DFT results

Q: What does r2SCAN+rVV10 give for K8CaSe6 (I-42m)?
A: The hyperbolic bandwidth is 1.69 eV and the mean imaginary dielectric constant ε₂ due to interband transitions at wavelengths of 800 to 2500 nm is 0.27.